Calculated properties

Task: estimate the ωB97M-V//ωB97X-D3(BJ) result for the gas-phase dissociative electron attachment e⁻ + SnCl2(OtBu) → SnCl(OtBu) + Cl⁻ (remark: not checked against measurements).
Answer: thermodynamic threshold (T = 0 K) -1.73 eV

Q: What does LAK on r2SCAN geometries give for an O atom (bonded to 1 Ga and 3 Zn; 2.62 Å from the defect) at an O vacancy (charge 0; the missing O was bonded to 1 Ga and 3 Zn; nearest metals Zn at 1.5 Å, Ga at 1.6 Å, Zn at 2.2 Å, Zn at 2.6 Å and Zn at 2.8 Å) in amorphous multicomponent oxide with In, Ga and Zn cations in a mole ratio of 1:1:4 (remark: such values missed their lab check; a learned potential made the glass; includes a lasting rearrangement of the glass)?
A: The ¹⁷O quadrupolar coupling constant C_Q is -3.56 MHz.

Q: What does ωB97X-D3(BJ) give for gaseous Ru(acac)(CO)2⁻ (singlet, anion of: (acetylacetonato)dicarbonylruthenium)?
A: The energy of zero-point vibrations is 3.538 eV.

Q: What does r2SCAN with half a core hole give for an O atom (neighbours Ga at 1.84 Å (which has 4 O), In at 2.10 Å (5 O), In at 2.13 Å (5 O)) in amorphous In-Ga-Zn oxide (In:Ga:Zn = 4:2:3) (defect-free, quenched sample 2, 1 eV broadening, energy scale calibrated to ZnO's measured peak) (remark: not checked against measurements; a learned potential made the glass)?
A: The peak absorption cross section at the oxygen K edge (1st peak out of 2) is 0.70 Mb and the σ_peak (O K-edge, 2nd of 2 peaks) is 1.20 Mb.

Q: What does rev-vdW-DF2//r2SCAN+rVV10 give for the reaction Ti* + 4 F* + 3 Sn(acac)2(g) → Ti vacancy + TiF(acac)3(g) + 3 SnF(acac)(g) at a top Ti atom (originally bonded to 4 O and 2 F) on (101) facet of anatase TiO₂, fluorinated with 10.3 F per nm² (periodic surface cell, 1.16 nm² in area) (remark: r2SCAN+rVV10 missed its lab check on which materials etch)?
A: The energy of the overall reaction per atom removed is 3.06 eV.

Task: estimate the r2SCAN + spin-orbit coupling + Boltzmann transport with a constant mean free path result for orthorhombic La₂Zn₅Pb [Cmcm] (r2SCAN-optimized geometry with lattice parameters a < c < b) (remark: not checked against measurements).
Answer: orbital contribution to the transverse MR ratio (3-axis avg., B·λ = 100 T·nm) 3.4 %, orbital contribution to the transverse MR ratio (3-axis avg., B·λ = 1000 T·nm) 84 %, orbital Δρ∥/ρ0 averaged over three axes at Bℓ = 100 T·nm 1.5 % and orbital Δρ∥/ρ0 averaged over three axes at Bℓ = 1000 T·nm 33 %

Q: What does RPBE//rev-vdW-DF2 give for the removal of one Cl from adsorbed cyclopentadienyltitanium trichloride by AlCl₂* to give CpTiCl2* and AlCl₃* on Al-terminated Al₃Ti(110) (remark: the path may rise further; only an estimate, as no saddle converged)?
A: The activation energy relative to the separately adsorbed reactants is 0.35 eV.

Task: estimate the B2GP-PLYP-D3(BJ)//ωB97X-D3(BJ) result for the gas-phase DEA reaction RuF(NH₂) + e⁻ → Ru(NH₂)⁻ + F (remark: not checked against measurements; a ground state's spin is unsure).
Answer: thermodynamic threshold (T = 0 K) 4.30 eV

Task: estimate the HSE06 on r2SCAN geometries result for an O atom (of a hydroxyl; neighbours Zn at 1.97 Å (which has 4 O), In at 2.13 Å (6 O); H at 0.986 Å; 0.99 Å from the defect) at interstitial H (charge +1; as a hydroxyl; nearest metals Zn at 2.6 Å, In at 2.6 Å, In at 2.8 Å, Zn at 2.8 Å and Ga at 3.0 Å) in amorphous multicomponent oxide with In, Ga and Zn cations in a mole ratio of 1:1:2 (remark: such values missed their lab check; a learned potential made the glass).
Answer: ¹⁷O quadrupolar coupling constant C_Q 6.80 MHz and η (EFG) 0.56

Task: estimate the HSE06 result for Cu_Hf in baddeleyite-type HfO₂ (charge +1, spin 1, about C1 symmetry, nucleus: O with 3 Hf at 2.07 to 2.17 Å and 1 O at 2.30 Å, 4.97 Å from the atom with the most spin) (remark: a lower, rearranged state exists; the ground state is unsure).
Answer: ¹⁷O isotropic hyperfine coupling constant -21.9 MHz, electron–nuclear dipolar coupling constant T for ¹⁷O (A∥ = A_iso + 2T) -19.3 MHz, e²qQ/h for ¹⁷O -3.07 MHz, quadrupole asymmetry parameter 0.36, Voronoi atomic spin population ρ 0.227 electrons and s-projected spin magnetization within the atom's PAW sphere 0.007 electrons

Task: estimate the rev-vdW-DF2 result for the band of the scissor of SiH2 bonded to two Si (one mode per cell) at the reacting site before the step Cl* + H* → HCl(g) (with both atoms from the first of two neighbouring top atoms that aren't dimerised (SiH-Cl and SiH-H); each site atom also has an outer H) on otherwise H-covered Si(001)-2×1 (2.4 nm² cell) (remark: not checked against measurements).
Answer: IR intensity per cell from the dynamic dipole normal to the surface 15 km/mol

Task: estimate the LAK ΔSCF on r2SCAN geometries result for an O atom (of a hydroxyl; neighbours Zn at 1.99 Å (which has 4 O), Zn at 2.09 Å (4 O), Zn at 2.10 Å (4 O); H at 0.968 Å; 0.97 Å from the defect) at interstitial H (charge +1; as a hydroxyl; nearest metals Zn at 2.4 Å, Zn at 2.6 Å, Zn at 2.6 Å, Zn at 3.0 Å and Ga at 3.0 Å) in gallium zinc oxide (amorphous, 1 Ga per 5 Zn) (remark: a learned potential made the glass; without the cell's charged background, about 0.2 eV higher per unit of positive charge).
Answer: XPS chemical shift ΔEb of the O 1s level relative to its mean in the defect-free film 2.20 eV

Task: estimate the RPBE//rev-vdW-DF2 result for formation of cyclo[C(CH₂CH₃)CH₂CH₂CH₂CH₂CH]* and H* from cyclo[C(CH₂CH₃)CH₂CH₂CH₂CH₂CH₂]* on the Mo(111) facet (remark: not checked against measurements).
Answer: reaction energy at infinite separation of the adsorbed species -0.29 eV

Q: What does LAK on r2SCAN geometries give for an O atom (bonded to 3 In and 1 Zn; 2.86 Å from the defect) at an O vacancy holding one H (charge +1; as H on metal; the missing O was bonded to 3 In and 1 Zn; nearest metals Zn at 1.8 Å, In at 2.1 Å, In at 2.5 Å, In at 2.6 Å and Zn at 3.6 Å) in amorphous multicomponent oxide with In, Ga and Zn cations in a mole ratio of 3:1:2 (remark: such values missed their lab check; a learned potential made the glass)?
A: The ¹⁷O quadrupolar coupling constant C_Q is 4.12 MHz.

Q: What does PBEsol (partly with r2SCAN force constants) + T-matrix and Boltzmann transport give for Al_Ga in GaN (isotropic average, with 1e20 neutral defects per cm³) (remark: the same calculation in r2SCAN missed its lab check)?
A: The reduction in lattice thermal conductivity at room temperature is 27 % and the 1/κ_defective − 1/κ_pristine at room temperature is 1.6 m K/kW.

Q: What does r2SCAN+rVV10//rev-vdW-DF2 give for the reaction Mo((CH3)3CN)2(N(CH3)2)2* → Mo((CH3)3CN)2(N(CH3)2)* + N(CH3)2* on Si-terminated Mo3Si(110) (remark: the same calculation in rev-vdW-DF2 missed its lab check; the barrier may be far too high, as the path may not begin at the reactant's lowest pose)?
A: The activation barrier relative to the adsorbed reactant is 0.88 eV and the transition-state energy relative to the gas-phase reactant is -2.51 eV.